{"formula": "clean GaAs(110)", "case": "C atom (in C2H6Ga; bonded to 3 H and Ga; one of 2 alike) of reacted GaMe3 (split into C2H6Ga (on As) and CH3 (on Ga)), coverage = 0.74/nm2", "xc": "r2SCAN+rVV10", "remark": "other products may be lower", "d_min(C–H) [Å]": 1.09, "C-H bond length (max) [Å]": 1.10, "d(C–Ga) [Å]": 1.96, "height along the surface normal, measured from the adsorbate-free slab's topmost heavy atom [Å]": 1.9}
{"formula": "Cu", "sg": "No. 225", "case": "Si_Cu-H_i pair, supercell of 108 sites, pair distance 3.16 Å, 3 shared host neighbours, H with 6 neighbouring Cu", "xc": "PBEsol on rescaled r2SCAN geometries", "remark": "not checked against measurements", "binding energy of the complex (positive if association is favoured) [eV]": -0.026}
{"formula": "m-HfO2", "case": "Co in an interstitial position (Co_i), total magnetic moment 2 μB for q = +1 and 1 μB for q = 0, metastable configuration at q = 0", "xc": "HISS", "offset ΔQ of the potential energy curve minima for charge states +1 and 0 [amu^½ Å]": 4.20, "maximum atomic displacement between charge states +1 and 0 [Å]": 0.39}
{"formula": "amorphous InGaZnO4 (cooled at 3 K/ps)", "case": "In atom (bonded to 5 O; 3.21 Å from the defect) at interstitial H (charge +1; as a hydroxyl; nearest metals Zn at 2.6 Å, Ga at 2.6 Å, Zn at 2.7 Å, In at 2.8 Å and In at 3.2 Å)", "xc": "HSE06 on r2SCAN geometries", "remark": "such values missed their lab check, which had only other elements; a learned potential made the glass; includes a lasting rearrangement of the glass", "C_Q(¹¹⁵In) [MHz]": 198}